Simulation summary

| Crystal | Case | Theory | Average QTAIM charge of the O atoms directly bonded to it before the impulse [e] |
|---|---|---|---|
| (-111) facet of monoclinic HfO2, bare before replacement of O by 2 F at 0.8 nm⁻² | recoil ejection of HfF from the surface, kick along the outward normal to the group HfF as a whole with ligands that it shared with its neighbours, which has 6 Hf-O and 2 F-Hf bonds to the surface and whose Hf lies 1.59 Å below the highest atom, 1.31 nm² cell at 0 K | DFT-r2SCAN | -1.31 |